At the DFT-LDA level, B2NP [Cmm2] (at 3 GPa) shows a calculated bandgap energy of 0.0 eV. According to r2SCAN meta-GGA, Pt4SiPb3 [Pm, no. 6] (on the lattice of Pt4SiGe3) has a calculated bandgap energy of 0.0 eV.